Computed values

the aqueous cleavage of the Si-N bond of SiH2(NH2)-NHSiH3 (a cluster model of hydrogen-rich nitride or polysilazane) by F⁻, 3 further explicit waters, etchant at 1 mol/L, associative path
functional: ωB97M-V/SMD//B3LYP-D4
remark: this method missed its lab check; ωB97M-V's Si-N barriers are far below those from measured etch rates
gas-phase electronic contribution to the activation free energy at 25 °C: -28.6 kJ mol⁻¹
ΔΔG‡_solv (continuum model, 25 °C): 19.5 kJ mol⁻¹
zero-point correction to the Gibbs free energy barrier at 25 °C: 17.3 kJ mol⁻¹
thermal enthalpy term ΔH‡_therm of the Gibbs energy of activation at 25 °C: -6.1 kJ mol⁻¹
entropy correction (-TΔS) to the Gibbs activation energy at 25 °C: 66.7 kJ mol⁻¹

aqueous oxidation of the Si-H bond of Si-H on the dimer of a nine-atom cage cut from Si(100) and capped with H (a cluster model of silicon) by peracetic acid, microsolvated by 3 additional waters, 1 mol/L etchant, concerted oxidation
functional: ωB97M-V/SMD//B3LYP-D4
remark: this method missed its lab check; B3LYP-D4 and ωB97M-V disagree, so the saddle may be misplaced; probably too high, as this functional overestimates saddles with a long O-O bond
gas-phase electronic contribution to the activation free energy at 25 °C: 100.9 kJ mol⁻¹
ΔΔG‡_solv (continuum model, 25 °C): -4.6 kJ mol⁻¹
zero-point correction to the Gibbs free energy barrier at 25 °C: -7.0 kJ mol⁻¹
thermal enthalpy term ΔH‡_therm of the Gibbs energy of activation at 25 °C: 4.1 kJ mol⁻¹
entropy correction (-TΔS) to the Gibbs activation energy at 25 °C: 46.8 kJ mol⁻¹